Calculated properties

Calculations on a Cl atom (bonded to Zr of the surface; accepting an H bond from O) of reacted SiMe3Cl (split into C3H9Si (on O) and Cl (on Zr)) on hydroxylated monoclinic ZrO2(001) surface (7.5 bridging OH/nm²) (coverage = 0.93/nm2) with r2SCAN+rVV10 (remark: other products may be lower) yield a chlorine–zirconium bond distance to the surface of 2.58 Å, an acceptor···H separation in the H bond accepted from O–H of 2.46 Å and a height relative to the topmost heavy atom of the surface before adsorption of 1.2 Å.

With r2SCAN+rVV10, we obtain for wz-AlN with a cation-site Fe concentration of 16.7% (cell relaxed to zero stress, single Al40Fe8N48 SQS, all units switched together via the layered hexagonal phase) (remark: an electronic state is unsure) a V‡ per cation site of 20.07 Å3, a c/a (TS) of 1.308 and a computed bandgap energy (at the transition state) of 0.60 eV.

Calculations on Sc-substituted polar orthorhombic Hf0.5Zr0.5O2 with Sc on 12.5% of cation sites and 3.12% of the O sites vacant to compensate it (ε = -2% (biaxial), (001) film, Hf14Zr14Sc4O62 SQS supercell, uniform P reversal, spacer and polar layers trading places) with DFT (PBEsol) (remark: the same calculation in r2SCAN+rVV10 missed its lab check; the polar phase is strongly distorted; real films switch at far lower fields) yield a forward-switching intrinsic E_c, from the steepest gradient of the energy–polarization path of 9.4 MV/cm and a theoretical intrinsic coercivity from the steepest slope of the polarization-reversal path, backward of 3.7 MV/cm.

Calculations on CH adsorbate on Al/Cu-terminated θ-phase CuAl2(101) with rev-vdW-DF2 yield a net atoms-in-molecules (AIM) charge of the adsorbate of -1.97 e, a work function shift on adsorption at 1 adsorbate per 1.41 nm² of -0.07 eV and an upper end of the adsorbate's harmonic vibrational spectrum of 2896 1/cm.